Simulation summary

diffusion of F in the plane of the coincidence interface of Ir(111) with Si-terminated 3C-SiC(111), matched at 4:3 surface cells, rotated by 30°, SiC strained by 1.9% and 1.9%
functional: RPBE
remark: the same calculation in r2SCAN missed its lab check; an idealized interface
substitutional F energy relative to the most stable F site there: 0.00 eV
ΔE(F_Ir–V_Ir) vs. the lowest-energy F configuration there: 0.01 eV
energy of the F interstitial relative to the lowest-energy F configuration there: 1.47 eV